lanthanum copper oxyselenide (LaCuOSe) in P4/nmm, (100)-oriented surface, film thickness 6.0 Å; HSE06; E_vac − E_CBM 2.02 eV
Sn3GeC4, sheet; SCAN; E_vac − E_CBM 3.30 eV
4Hc-tantalum diselenide in P63mc; PBE+D3(BJ); calculated electronic band gap 0.00 eV [experimental value: TaSe2 (phase not stated): band gap 0 eV (a metal, no gap)]
Ga2AlAs3 in Cm, neutral antisite arsenic on the gallium sublattice (As_Ga), 30-atom simulation cell, with respect to the elemental phases; MACE-MPA-0 (machine-learned potential); formation energy E_f 1.61 eV
TaPtS3Se, 2D form; revPBE (remark: doubtful); work function φ 4.80 eV
SrCaPBr in P4/mmm; PBE; average volume per atom 28.7 Å³ per atom
HfSnS3Se in Cm, 2D form, N = 2 layers; rev-vdW-DF2 (remark: doubtful); ionization energy 6.39 eV
quartz-type germania (0001), film thickness 5.7 Å; PBE; ionization energy 8.14 eV
wurtzite lithium bromide (10-10), film thickness 3.6 Å; PBEsol; E_vac − E_CBM 1.88 eV
Hf2ZrSe6 in C2/m, 2D form, N = 2 layers; LDA; ionization energy 5.79 eV
Fe2Te3S in Pm; SevenNet-l3i5 (machine-learned potential); Hill shear modulus 35.94 GPa; Young's modulus (Voigt–Reuss–Hill average) 94.62 GPa; max. Γ phonon freq. (computed cell) 295.8 cm^-1; mixing energy relative to FeTe2 and FeS2 in the Pnnm structure 70.91 meV atom⁻¹; Poisson's ratio (Hill) 0.316; isotropic aggregate V_P 4.242 km/s
HfZrC2 (11-20) in P-6m2, film thickness 10.0 Å; LDA (remark: doubtful: it includes the strain energy of another functional's geometry); surface energy σ 3.78 J m-2
GaAl4As4Sb in R3m, (11-20) surface, 8.3 Å film; PBE; ionization energy 5.11 eV
B1 scandium nitride, tungsten substituting for scandium (W_Sc), site fraction 1/16; PBEsol; electronic DOS in a window of about ±0.4 eV centered on the Fermi energy 0.170 states/eV per atom
BiSb3 in R3m, Ga substituting for Sb (next to 6 Sb), 1 in 21; PBE (remark: doubtful: it includes the strain energy of another functional's geometry); substitution energy 0.25 eV
C49 HfSi2 in Cmcm, (001) surface, 7.3 Å film; PBE; work function φ 4.28 eV [experimental value: HfSi2 (Cmcm): work function 4.51 eV (298 K)]